compound & space group & theory & one-dimensional root-mean-square displacement of aluminum at 0 K [pm] & one-dimensional root-mean-square displacement of aluminum at 300 K [pm] & one-dimensional root-mean-square displacement of phosphorus at 0 K [pm] & one-dimensional root-mean-square displacement of phosphorus at 300 K [pm] & one-dimensional root-mean-square displacement of indium at 0 K [pm] & one-dimensional root-mean-square displacement of indium at 300 K [pm] \\
\hline
ordered In₀.₅Al₀.₅P & I4̄2d, no. 122 & r²SCAN & 5.1 & 8.6 & 4.8 & 8.4 & 3.9 & 9.1 \\